Computed values

Within PBEsol on HSE06 geometries, a substitutional Cu impurity at the Hf site in monoclinic hafnium dioxide [P2$_{1}$/c] (spin-1 center in the -1 charge state, symmetry close to C1) (remark: the ground state is unsure) is found to have a net spin on all the Cu atoms of 0.89 electrons, a net spin on all the Hf atoms of 0.02 electrons and a net spin on all the O atoms of 1.09 electrons.
An O atom (bonded to 2 In, 1 Ga and 1 Zn; 3.57 Å from the defect) at an O vacancy holding two H (charge +2; as one H on metal and a hydroxyl; the missing O was bonded to 1 In, 1 Ga and 1 Zn; nearest metals In at 2.0 Å, Ga at 2.0 Å, Zn at 2.5 Å, Zn at 2.9 Å and Ga at 2.9 Å) in a-InGaZnO$_{4}$ cooled at a rate of 3 × 10¹² K/s was studied in LAK on r2SCAN geometries (remark: such values missed their lab check; a learned potential made the glass; the sign means little, as η is near 1), where its quadrupole coupling C_Q of ¹⁷O equals -2.09 MHz.
Within rev-vdW-DF2, the reaction Ir(EtCp)* + O* → Ir* + cyclo[C(CH2CH3)(O)CHCHCHCH]* on Ir(211) (remark: this method missed its lab check; the saddle is only one stage's, and another may be higher; DFT didn't follow the whole path) is found to have an activation barrier from the separately adsorbed reactants of 2.79 eV.
The etch step (*O)2(*S)SiF + HF(g) + HF(g) → (*O)2SiF2 + *SH + HF(g) (HF breaking the Si-S back bond, with a second HF as the proton's relay; S in place of one of the site's O neighbours) on α-cristobalite SiO$_{2}$(101) slab terminated by 4.9 single Si–OH groups per nm² of surface (periodic slab with a lateral area of 1.63 nm²) was studied in transition-state theory on HSE06-D3(BJ)//r2SCAN+rVV10 (remark: r2SCAN+rVV10 missed its lab check on barriers), where its log10 of the rate constant of crossing the barrier in s⁻¹ (from the adsorbed state, 25 °C) equals -11.4, its log10 of the rate constant of crossing the barrier in s⁻¹ (from the adsorbed state, 250 °C) equals -1.6 and its log10 of the rate constant of crossing the barrier in s⁻¹ (from the adsorbed state, 600 °C) equals 3.5.
Within rev-vdW-DF2, Ru(tmm)(CO)2 adsorbed on Ru(0001) (tmm: trimethylenemethane) is found to have a longest C-O bond length within the adsorbate of 1.19 Å.
Within scalar-relativistic r2SCAN, a two-atom system of uncharged Ga and Hf in free space (lowest of the calculated electronic states) is found to have an energy of the next electron configuration found above the lowest (1.2 Å apart) of 0.27 eV, an energy of the next electron configuration found above the lowest (1.3 Å apart) of 0.14 eV, an energy of the next electron configuration found above the lowest (1.4 Å apart) of 0.50 eV, an energy of the next electron configuration found above the lowest (1.5 Å apart) of 0.72 eV, an energy of the next electron configuration found above the lowest (1.6 Å apart) of 0.74 eV and an energy of the next electron configuration found above the lowest (1.8 Å apart) of 0.28 eV.
The reaction [C5H14NSi]* + Si2Cl6 → Cl* + [C5H14NSi]Si(SiCl3)Cl2* at a full inhibitor layer of (dimethylamino)trimethylsilane (bound by SiMe3(NMe2) → SiC5H14N* + ½ H2; 2.0 per nm²) on bare W(110) (1.48 nm² cell) was studied in optB88-vdW//r2SCAN+rVV10 (remark: not checked against measurements), where its reaction energy (from the separated reactants to the adsorbed products) equals -0.29 eV.
tetragonal P42/nmc ZrO$_{2}$ (coherent with the (001) plane of the polar phase at -1% biaxial strain, in its own most stable orientation) was studied in DFT (LDA) (remark: not checked against measurements), where its mean optical permittivity equals 5.58.
Within r2SCAN-D4//ωB97X-D3(BJ), the gas-phase dissociation Al(MeCp)Me2 → Al(MeCp)Me + CH3 (remark: not checked against measurements) is found to have a bond dissociation energy at 0 K of 3.02 eV.
The reaction Ru(chd)(CO)3 → Ru(chd)(CO)2* + CO (Ru(chd)(CO)3 = tricarbonyl(1,3-cyclohexadiene)ruthenium) on amorphous Si3N4 with 4.3 NH2 and 4.3 NH per nm² (1.16 nm² cell, gas at 10 Pa) was studied in transition-state theory on HSE06-D3(BJ)//r2SCAN+rVV10 (remark: not checked against measurements; its edge-sharing tetrahedra may be unusually reactive; one patch of a glass that a learned potential made; the slab has a lower form), where its Arrhenius activation energy of desorption of the gaseous product (250 °C) equals 0.12 eV and its log10 of the rate constant of desorption of the gaseous product in s⁻¹ (250 °C) equals 12.9.
Within r2SCAN ΔSCF, a C–Ga defect pair (C$_{O}$–Ga$_{Al}$) in α-aluminium oxide (charge -2, atom: Ga with 1 C at 1.86 Å and 5 O at 1.90 to 2.26 Å, part of the defect) (remark: such values missed their lab check, which had only other elements) is found to have a core-level Ga 2p binding-energy shift (relative to Ga on Al's site at charge 0) of -1.68 eV, an initial-state part of the Ga 2p shift (relative to Ga on Al's site at charge 0) of -1.34 eV and a final-state (screening) part of the Ga 2p shift (relative to Ga on Al's site at charge 0) of -0.34 eV.
tetragonal (P42/nmc) HfO$_{2}$ doped with Si on 6.25% of the cation sites, plus uncompensated vacancies on 1.56% of the O sites (zero stress, one Hf$_{30}$Si$_{2}$O$_{63}$ special quasirandom structure (SQS)) was studied in DFT-PBEsol (remark: the same calculation in r2SCAN+rVV10 missed its lab check; the tetragonal cell is distorted, and is tetragonal only on average), where its energy relative to the polar Pca21 phase equals 1.2 meV per formula unit.